Calculated properties

rev-vdW-DF2 run on bare RuO2(110), ordered monolayer of the amine C12H27N (R-NH2 → RNH2*, R = dodecyl), 3.4 molecules per nm², 2 per cell (remark: this kind of calculation missed its lab check; r2SCAN+rVV10's magnetism here may be an artefact; without spin, though the layer may be magnetic) finished: adlayer thickness from the outermost atom of the uncoated surface to that of the adsorbates, disregarding hydrogen = 9.8 Å
PBEsol on r2SCAN+rVV10 geometries run on free-standing (-111) slab of monoclinic (P21/c) ZrO2 with 6 cation layers, both faces carrying 2 H2O each, Al-doped (2 Al for Zr, 1 V_O) per 44 Å² cell, dopants in the middle of the film (remark: not checked against measurements; sensitive to the arrangement of H) finished: absolute difference in vacuum-level step between the doped and undoped films = 0.01 eV
r2SCAN on HSE06 geometries run on alpha-Al2O3 (R-3c), Ga on Al's site next to a vacancy of Al, charge -1, spin 1, about C1 symmetry, nucleus: O with 3 Al at 1.87 to 1.99 Å, with the most spin (remark: in a test radical the isotropic part was over 25% off the all-electron value) finished: ¹⁷O isotropic hyperfine coupling constant = -46.1 MHz, ¹⁷O dipolar hyperfine coupling T (A∥ = a_iso + 2T) = -55.1 MHz
r2SCAN+rVV10 run on pristine Mo(110) slab, band of the antisymmetric Mo-N stretch of N bonded to two C and two Mo (mixed with the skeletal bend at N bonded to two C and two Mo; one mode per cell) at the reacting site before the step NMe2* + H* → HNMe2 (earlier: HNMe2 dissociates at a bond to H), 1.1 nm² supercell (remark: such values missed their lab check in r2SCAN+rVV10) finished: harmonic wavenumber = 407 cm^-1, harmonic band position after H → D exchange = 368 cm^-1
r2SCAN+rVV10 run on AlN(10-10), with one NH2 on each top Al and one H on each top N, reaction N-H* + Si2Cl6 → N-Si(SiCl3)Cl2* + HCl (first ligand exchange; SiCl3 = trichlorosilyl), 0.93 nm² cell finished: newly formed Si–N bond distance in the final state = 1.68 Å
ωB97M-V//ωB97X-D3(BJ) run on gas-phase dissociative electron attachment e⁻ + CoCp(chd) → CoCp⁻ + chd, chd: 1,3-cyclohexadiene (remark: not checked against measurements; a structure keeps a stray imaginary mode) finished: Eth (thermochemical, 0 K) = 1.55 eV
RPBE on r2SCAN+rVV10 geometries run on single Ti atom on unsupported pristine trigonal-prismatic (1H) monolayer WSe2 at 2% equibiaxial tensile strain (remark: not checked against measurements; assumes that the spin changes freely; at its deepest site the atom has taken the place of one W, which it pushed off) finished: through-sheet diffusion barrier from the deepest site = 1.41 eV
DFT-HSE06 run on o-HfO2 (Pca21), pair made of a La-on-Hf substitution and the O vacancy (La_Hf–V_O), charge-state-specific ground-state geometry (remark: not checked against measurements) finished: ΔE_form at ε_vol = -1.5% (hydrostatic), q = -1, EF at VBM = 207 meV, ΔE_form at ε_vol = +1.5% (hydrostatic), q = -1, EF at VBM = -204 meV, formation enthalpy change of the defect in charge state -1 with -2% equibiaxial strain in the (001) plane, Fermi energy at the valence-band edge = 329 meV, formation enthalpy change of the defect in charge state -1 with +2% equibiaxial strain in the (001) plane, Fermi energy at the valence-band edge = -358 meV, ΔEf (q = -1, EF = E_VBM) at -1% strain under uniaxial stress along [100] = 31 meV, ΔEf (q = -1, EF = E_VBM) at +1% strain under uniaxial stress along [100] = -34 meV
DFT-r2SCAN run on RhSi (Pnma), Sn-on-Si substitution (Sn_Si) finished: Bader charge on Sn = 0.76 e, μ(Sn) = 0 μB, trace of the relaxation volume tensor = 9.4 Å^3, d_min(Sn-Rh) = 2.57 Å, d_min(Sn-Si) = 2.76 Å
G0W0@ωB97X-D3(BJ)//ωB97X-D3(BJ) run on gaseous Hf(SiMe3)Cl3, name: trichloro(trimethylsilyl)hafnium (remark: not checked against measurements) finished: negative of the energy of occupied level 1 relative to vacuum, counted from the highest, degenerate levels grouped = 8.8 eV, negative of the energy of occupied level 2 relative to vacuum, counted from the highest, degenerate levels grouped = 11.0 eV, negative of the energy of occupied level 3 relative to vacuum, counted from the highest, degenerate levels grouped = 12.0 eV, negative of the energy of occupied level 4 relative to vacuum, counted from the highest, degenerate levels grouped = 12.3 eV, negative of the energy of occupied level 5 relative to vacuum, counted from the highest, degenerate levels grouped = 12.6 eV, negative of the energy of occupied level 6 relative to vacuum, counted from the highest, degenerate levels grouped = 13.3 eV
HSE06-D3(BJ)//r2SCAN+rVV10 with a ωB97M-V cluster correction run on amorphous SiO2 with 4.1 OH per nm², reaction (O)2Sn(NMe2)2* + H2O → (O)2Sn(NMe2)(OH)* + HNMe2 (co-reactant's ligand exchange; following O-H* + Sn(NMe2)4 → O-Sn(NMe2)3* + HNMe2 and then O-H* + O-Sn(NMe2)3* → (O)2Sn(NMe2)2* + HNMe2; the grafted Sn is bonded to two O of the surface), 1.45 nm² cell (remark: r2SCAN+rVV10 missed its lab check on barriers; one patch of a glass that a learned potential made) finished: intrinsic activation energy (adsorbed state to transition state) = 0.57 eV, energy of the transition state with respect to the infinitely separated reactants = -0.16 eV, activation barrier for the reverse reaction, starting from the adsorbed products = 1.37 eV, largest energy rise from any state to any later state along the reaction coordinate, including product desorption = 1.49 eV
ωB97M-V/SMD//B3LYP-D4 run on TS-2 of aqueous NH2O⁻ attack cleaving the Ge–Ge bond in GeH2(OH)-GeH3, a germanium cluster model, 3 further explicit waters, etchant at 1 mol/L, associative path; at this point: Ge-Ge breaks finished: Ge(central)–Ge(leaving) Wiberg index = 0.15, IAO net charge q(Ge) of the central atom = 1.12 e, IAO charge on the leaving Ge = -0.38 e